Computed values

Task: estimate the ωB97M-V/SMD//B3LYP-D4 with no outer waters result for the aqueous conversion of [VCl5(H2O)]⁻ (octahedral, doublet) to [VCl5]⁻ (trigonal bipyramidal, doublet) (reaction balanced with liquid water) (remark: not checked against measurements).
Answer: standard free energy change ΔG° at 25 °C 8.1 kJ/mol